DFT results

crystal & space group & system & functional & ¹H isotropic hyperfine coupling constant [MHz] & axial component b of the ¹H hyperfine tensor (with A∥ = a + 2b) [MHz] & spin density integrated over the atom's Voronoi cell [electrons] \\
\hline
monoclinic ZrO$_2$ & P2$_1$/c, No. 14 & H interstitial next to a Ta substitutional on Zr, charge -1, spin 1/2, about C1 symmetry, nucleus: H with 1 Ta at 1.81 Å and 1 Zr at 2.18 Å, part of the defect, 1.81 Å from the atom with the most spin & r2SCAN on HSE06 geometries & -23.9 & 6.44 & 0.003 \\